- cubic hafnium vanadium nitride (HfV3N4) (Pm-3m): r2SCAN+D3(BJ) volume 9 Å³/atom
- SrMgAg5 (I-4m2), neutral H interstitial, 28-atom cell, from the pure elements: r2SCAN+SOC (remark: doubtful: it includes the strain energy of another functional's geometry) formation energy 0.2 eV
- Ga2Te5 (Cmc21): PET-OMAD-S+D3(BJ) (machine-learned potential) volume 28 Å³/atom
- tetragonal ordered CdS0.5Se0.5 (110) surface (I-42d), film 6.3 angstroms in thickness: vdW-DF-cx electron affinity 4.0 eV
- spinel Mg2O4V, niobium replacing magnesium (Nb_Mg), 1 in every 8 substituted: PBEsol substitution energy 2.0 eV
- tetragonal intermetallic BaGa4 (I4/mmm): r2SCAN+SOC (remark: doubtful) density of states within about 0.4 eV of the Fermi level 0.242 states/eV per atom
- tetragonal lanthanum palladium gold germanide (La2PdAu3Ge4) (P-4m2), indium replacing germanium (In_Ge) (site 2 of 3), 1 in every 16 substituted: HSE06 density of states within about 0.4 eV of the Fermi level 0.354 states/eV per atom
- BaCu6SeTe6 (P2), Bi substituting for Te (site 2 of 4), 16.7% Bi: HSE06 theoretical gap between filled and empty levels 0.000 eV
- Sc3ZnGa2 (P4/mmm), neutral Ga-on-Zn antisite, 24-atom cell: MS-B86bl density of states within about 0.4 eV of the Fermi level 0.541 states/eV per atom
- zinc-blende cadmium(II) selenide (F-43m), mercury replacing cadmium (Hg_Cd), 1 in every 16 substituted: TPSSh theoretical widest gap near the Fermi level 1.237 eV, theoretical gap between filled and empty levels 1.237 eV; vs lab value: undoped CdSe (zincblende, F-43m): band gap 1.7 eV (300 K)
- Pt6AgSn (P4/mmm), Li substituting for Ag, 1 in 4: HSE06 density of states within about 0.4 eV of the Fermi level 0.637 states/eV per atom
- monoclinic gallium vanadium oxide (Ga4VO8) (C2/m), tin replacing gallium (Sn_Ga) (4-fold site), 1 in every 8 substituted: BLYP net spin moment of the cell 2.945 μB, largest spin moment on one atom 1.395 μB